formula, symmetry, case, method, remark, result
bare monoclinic ZrO2(-111), -, "surface Zr atom (bonded to 6 O, and to C of the adsorbate; 1.1 Å below the adsorbate-free surface's top heavy atom) beside intact adsorbed CO, coverage 0.75 per nm²", r2SCAN on r2SCAN+rVV10 geometries, -, "initial-state Bader charge of Zr (no core hole) 2.63 e; final-state partial charge on Zr from Bader analysis, including the charge of the core hole 2.67 e"
"bare NiSi(010), in the setting Pnma, whose b is the shortest axis", -, "Zr atom (bonded to 3 N and 5 C, and to Si and Ni of the surface) of intact adsorbed ZrCp(NMe2)3, coverage 0.44 per nm²", r2SCAN on r2SCAN+rVV10 geometries, "the thin slab distorts; the surface is metastable, as it has a lower form; partly dissociated, with a bond stretched by over 18%", "initial-state Bader charge of Zr (no core hole) 2.09 e; final-state partial charge on Zr from Bader analysis, including the charge of the core hole 1.73 e; Bader electron gain ΔN of the adsorbate in response to core ionization (overestimates the transferred charge) 1.05"
ZrSiO4, I41/amd, "vacancy–H complex (V_O–H_i), charge -1, atom: Zr with 1 H at 1.93 Å and 7 O at 2.17 to 2.53 Å, 1.8 Å from the defect", r2SCAN, the vacancy's electrons may be shared out unevenly, ground-state partial charge on zirconium from Bader analysis 2.47 e; defect-induced change in the Bader charge on zirconium -0.28 e
(101)-oriented α-cristobalite SiO2 with a single-silanol surface concentration of 4.9 × 10¹⁴ cm⁻², -, "Zr atom (in a molecule with no bond to the surface; bonded to 4 N) of intact adsorbed Zr(NMe2)4, adsorbed at an areal density of 0.61/nm²", r2SCAN on r2SCAN+rVV10 geometries, "at best metastable, as a reacted form is lower", "initial-state Bader charge of Zr (no core hole) 2.33 e; final-state partial charge on Zr from Bader analysis, including the charge of the core hole 2.22 e; Bader electron gain ΔN of the adsorbate in response to core ionization (overestimates the transferred charge) 0.08"